At the r2SCAN+rVV10 level, hexagonal LaZnSi in #187 (+3% biaxial strain in the (0001) plane) shows an average volume per atom of 23 Å³ per atom.

According to PET-OMat-S (machine-learned potential), Ga4Al4NAs7 in R3m has a lowest zone-centre optic mode frequency (negative when imaginary) of 30.02 1/cm.

At the AM05 level, orthorhombic VMoN2 in #58 shows an electronic density of states near the Fermi level (within about 0.2 eV) of 0.477 states/eV per atom.

According to GGA-PBEsol, trigonal LiCaScF6 in #143 has a G_Hill of 42.94 GPa, a modulus of elasticity (Hill average) of 111.6 GPa, a single-crystal elastic constant C11 of 139.6 GPa, a single-crystal elastic constant C12 of 66.27 GPa and a single-crystal elastic constant C13 of 70.76 GPa.

At the HISS level, trigonal SrMn2P2 in #164 (remark: doubtful: it relaxed to a cell whose proportions differ from the given one's by over 8%) shows a theoretical E_g of 0.5 eV.

According to r²SCAN, tetragonal Cs2HfCl4Br2 in #139 has an average volume per atom of 34 Å³ per atom.

At the r2SCAN+D3(BJ)-ATM level, monoclinic ScNbO4 in #12 shows an electron effective mass of 1.03 m0.

According to r²SCAN, tetragonal ordered Pd3AuZn1.5Cd0.5 in #107 has a theoretical E_g of 0.0 eV.

According to HSE12s+SOC, NbW2RuC4 in Cmm2 has a theoretical E_g of 0.0 eV.

As measured, unstrained InSb (zincblende, F-43m) has a band gap of 0.17 eV (300 K). At the PBE0 level, zinc-blende InSb in F-43m (+1.2% uniaxial strain along [001]) shows a theoretical minimum direct energy gap of 0.850 eV.

According to TASK, Tl2MnSnSe4 in I-42m has a largest atomic spin magnetic moment of 4.522 μ_B.

According to r²SCAN, CdZn3SeTe3 in R3m has a formation energy from the elements of -0.6 eV/atom.